Simulation summary

| crystal | symmetry | system | theory | Q_Bader(Ag), lowest-energy state [e] | Ag magnetic moment in the lowest-energy configuration [μ_B] | relaxation volume Ω_rel of the lowest-energy state [Å³] | d_min(Ag-Si) in the lowest-energy configuration [Å] | d_min(Ag-Ti) in the lowest-energy configuration [Å] |
|---|---|---|---|---|---|---|---|---|
| TiSi2 | Cmcm | Ag migration by the interstitial mechanism, axes a < c < b | DFT (r2SCAN) | -1.70 | 0 | 28.5 | 2.26 | 2.80 |